A germanium dopant on a silicon site (site 3 of 4) in TiTaSi4 in Amm2, #38 (25% Ge substitution) was studied in DFT-r2SCAN, where its lattice constant a equals 3.614 Å, its lattice constant b equals 3.570 Å, its lattice constant c equals 13.87 Å, its mean distance from the doped site to its 8 nearest neighbours equals 2.624 Å and its change in volume per atom equals 3.192 %.